Computed values

According to AM05, Rb12IClBr10 in C2/m (at 4.5 GPa) (remark: doubtful) has a harmonic average of the effective mass of holes over crystal directions of 1.049 m₀. At the GGA-PBEsol level, Ba2TiSnO6 in P4/mmm ((110) biaxial strain, ε = +1%) (remark: doubtful) shows a harmonic average of the effective mass of holes over crystal directions of 1.137 m₀. According to r2SCAN+rVV10, Cd3Ga2SnO8 in Cm ((001) biaxial strain, ε = +1.2%) (remark: doubtful) has a harmonic average of the effective mass of holes over crystal directions of 2.293 m₀. At the WC level, Ba3Mn2O8 in R-3m (remark: doubtful) shows a harmonic average of the effective mass of holes over crystal directions of 2.379 m₀. At the LDA level, Cs2RbPb3I9 in P-3m1 shows a harmonic average of the effective mass of holes over crystal directions of 0.082 m₀. According to WC, CdZn4Se5 in R3m ((0001) biaxial strain, ε = -1%) has a harmonic average of the effective mass of holes over crystal directions of 0.325 m₀. At the GGA-PBEsol level, 2H delafossite copper gallium oxide (ε_biax = +3% in the (0001) plane, all other strains zero) (remark: doubtful) shows a harmonic average of the effective mass of holes over crystal directions of 3.274 m₀. According to PBE+D3(BJ), CdZnSi2O6 in R3 (ε_biax = +4.5% in the (0001) plane, all other strains zero) (remark: doubtful) has a harmonic average of the effective mass of holes over crystal directions of 2.180 m₀. At the GLLB-SC level, lead bromide in R-3m (remark: doubtful) shows a harmonic average of the effective mass of holes over crystal directions of 1.056 m₀. At the non-SCC DFTB+LJ (tight binding) level, hexagonal boron nitride (+0.8% axial strain in the [1-100] direction) (remark: doubtful) shows a harmonic average of the effective mass of holes over crystal directions of 0.963 m₀. At the r²SCAN level, MgSc6HfO12 in C2 shows a harmonic average of the effective mass of holes over crystal directions of 3.008 m₀. At the GGA-PBEsol level, CuGa2Al3O8 in P1 (remark: doubtful) shows a harmonic average of the effective mass of holes over crystal directions of 6.155 m₀. At the GGA-PBEsol level, Sr2OI2 in Cmmm (remark: doubtful) shows a harmonic average of the effective mass of holes over crystal directions of 0.523 m₀. At the WC level, ZnCd2WN4 in Pc shows a harmonic average of the effective mass of holes over crystal directions of 1.287 m₀. According to GGA-PBE, ScAl3N4 in Pm has a harmonic average of the effective mass of holes over crystal directions of 3.211 m₀. According to GGA-PBE, ScPb2TaO6 in Pmm2 (-2% axial strain in the [001] direction) (remark: doubtful) has a harmonic average of the effective mass of holes over crystal directions of 0.576 m₀. At the PBE+D3 level, AuAgBrI in P3m1 (remark: doubtful: the gap is so narrow that the bands may be inverted) shows a harmonic average of the effective mass of holes over crystal directions of 0.547 m₀. According to PW91, gallium vanadate in Cmmm has a harmonic average of the effective mass of holes over crystal directions of 1.956 m₀. At the PBE+D3(BJ) level, a two-dimensional (2D) nanosheet of cadmium chloride (remark: doubtful) shows a harmonic average of the effective mass of holes over crystal directions of 1.073 m₀. At the GGA-PBEsol level, Sr2TiSnO6 in I4/m (+0.75% uniaxial strain along [001]) (remark: doubtful) shows a harmonic average of the effective mass of holes over crystal directions of 1.737 m₀. At the LDA level, ZrHfSiO6 in P2 (uniaxially strained by +4.5% along [010], zero transverse strain) (remark: doubtful) shows a harmonic average of the effective mass of holes over crystal directions of 2.277 m₀. According to GGA-PBEsol, SnGe2Si3N8 in Pm (remark: doubtful) has a harmonic average of the effective mass of holes over crystal directions of 2.005 m₀. According to GGA-PBE, BaSrZr2O6 in P4/mmm (+1.6% axial strain in the [100] direction) (remark: doubtful) has a harmonic average of the effective mass of holes over crystal directions of 1.265 m₀. At the GGA-PBEsol level, ScGaB2N4 in P-42m shows a harmonic average of the effective mass of holes over crystal directions of 1.207 m₀.